Calculated properties

Crystal & Space group & Case & Functional & Calculated band gap [eV] \\
\hline
NaTaN2 & R-3m & at 10 GPa & HSE06@PBE & 2.2 \\